PrZr$_3$F$_{15}$ [R3m, no. 160] by DFT (r2SCAN) => mean electron mass 20.00 electron masses
Co$_7$Sb$_2$O$_{12}$ [C2, no. 5] by r2SCAN+U => mean electron mass 0.39 electron masses
Na$_3$NiH$_5$ [Cmcm, no. 63] by DFT (r2SCAN) => mean electron mass 0.58 electron masses
BaCoO$_2$ [P3$_1$21, no. 152] by r2SCAN+U => mean electron mass 0.63 electron masses
CsLiSnBr$_6$ [P312, no. 149] by r2SCAN+rVV10 => mean electron mass 1.30 electron masses
Al3CrS6 [R3] by DFT (r2SCAN) => mean electron mass 2.50 electron masses
ScRuH$_3$ [Cmc2$_1$, no. 36] by DFT (r2SCAN) => mean electron mass 0.65 electron masses
Ag2Cr2GeS6 [C2/m] by DFT (r2SCAN) => mean electron mass 2.20 electron masses
CaLa2IrO6 [P21/c] by DFT (r2SCAN) => mean electron mass 7.40 electron masses
CsRb$_2$Ga$_9$ [I-4m2, no. 119] by DFT (r2SCAN) => mean electron mass 0.52 electron masses
CeOI2 [R3m] by r2SCAN+rVV10 => mean electron mass 47.00 electron masses
CeCrO₆Sr₂ [P2₁/c] by r2SCAN+U => mean electron mass 13.00 electron masses
olivine manganese orthogermanate by r2SCAN+U => mean electron mass 0.38 electron masses
KTlCaCl$_4$ [I4mm, no. 107] by r2SCAN+rVV10 => mean electron mass 1.00 electron masses
Cs4Cl3F [Cmmm] by r2SCAN+rVV10 => mean electron mass 0.42 electron masses
SrCaCdF$_6$ [P-31c, no. 163] by DFT (r2SCAN) => mean electron mass 0.61 electron masses